Simulation summary

compound, system, functional, remark, ⁹¹Zr anisotropic hyperfine coupling constant b (A∥ = a + 2b) [MHz]
monoclinic ZrO2, "N_O-Ga_Zr pair, charge -1, spin 1/2, on the O site with 3 Zr at a mean 2.09 Å, about C1 symmetry, nucleus: Zr with 6 O at 2.04 to 2.27 Å and 1 N at 2.20 Å, 2.2 Å from the atom with the most spin", HSE06, this charge is never the stable one; the isotropic part lacks core polarization, -1.07